According to r2SCAN+U, LiFeGe₂O₆ (C2/c) has a first moment of the normalized lithium partial phonon density of states of 300 cm⁻¹, a first moment of the normalized iron partial phonon density of states of 250 cm⁻¹, a first moment of the normalized germanium partial phonon density of states of 296 cm⁻¹ and a first moment of the normalized oxygen partial phonon density of states of 477 cm⁻¹.
According to r2SCAN, Sc₃IrO₆ (R3̄) has a Fröhlich coupling constant α for electrons of 3.43, a stabilisation energy of the electron polaron of 259 meV, a Fröhlich polaron coupling constant for holes of 3.17, a stabilisation energy of the hole polaron of 238 meV and a mean energy of the longitudinal polar phonons of 72 meV.